{"compound": "Ge3As2P", "space_group": "C2/m", "method": "HSE06", "calculated smallest valence-to-conduction band separation at the same k-point [eV]": 1.11}
{"compound": "BaCaSn intermetallic", "space_group": "Pnma", "method": "r2SCAN", "D_calc [g/cc]": 4.30, "energy relative to the most stable decomposition products [meV/atom]": -58, "atomisation energy per atom [eV/atom]": 3.29}
{"compound": "Ba6Bi3O2 (barium bismuth oxide)", "space_group": "I4/mmm", "method": "r²SCAN+rVV10", "polarization contrast in reflectance at 555 nm [points]": 0}
{"compound": "CuCo2O4 (copper cobalt oxide)", "space_group": "I41/amd", "system": "gap: own, wavelength: 248, period: 100, width: 30, height: 150", "method": "r²SCAN+U, with independent particles", "n_film(248 nm)": 2.11, "k_film(248 nm)": 1.31}
{"compound": "Nb6FeAl intermetallic", "space_group": "Pm-3", "method": "r2SCAN", "spectral width of the hyperbolic region [eV]": 0.00, "metric chroma (C*)": 4, "CIE 1976 lightness (L*)": 84, "a* value": 0.00, "CIELAB yellow-blue coordinate b*": 4, "minimum plasma energy over polarizations [eV]": 2.95}
{"compound": "Cu3NbTe2Se2", "space_group": "Cmm2", "method": "r2SCAN", "K0 [GPa]": 37}
{"compound": "Y3BeGe2 (yttrium beryllium germanide)", "space_group": "Pnma", "method": "r²SCAN+rVV10", "G-modulus [GPa]": 59, "elastic modulus [GPa]": 141}
{"compound": "BaRh2Si2 (barium rhodium silicide)", "space_group": "P21/c", "system": "(0 1 1) surface plane", "method": "r2SCAN", "work function Φ [eV]": 2.5}
{"compound": "Ba5SiI4", "space_group": "I4/m", "method": "r2SCAN", "K0 [GPa]": 24}
{"compound": "Ca2Cu2Si3", "space_group": "Cmcm", "method": "phonons alone in r²SCAN, at 300 K", "mean free path of conduction electrons at 300 K with the r2SCAN meta-GGA [nm]": 8.9}
{"compound": "Sc4NiAu3 intermetallic", "space_group": "P4/mmm", "system": "(1 0 4) surface plane, spin-restricted", "method": "r2SCAN", "work function Φ [eV]": 3.6}
{"compound": "YAl7N8", "space_group": "Cm", "method": "r2SCAN", "cell volume per atom [Å³ per atom]": 11}
{"compound": "LiNdSb2", "space_group": "P4/nmm", "system": "(102) surface", "method": "r2SCAN", "work function Φ [eV]": 3.9}
{"compound": "TlVO3 (thallium vanadium oxide)", "space_group": "Pbcm", "method": "r2SCAN", "cell volume per atom [Å³ per atom]": 17}
{"compound": "MgPt3O6 (magnesium platinum oxide)", "space_group": "Cmmm", "method": "HSE06", "cell volume per atom [Å³ per atom]": 11}
{"compound": "Ba3Ag3In intermetallic", "space_group": "Cmcm", "system": "(0 1 1) surface plane", "method": "r2SCAN", "E_surf [J/m^2]": 0.6}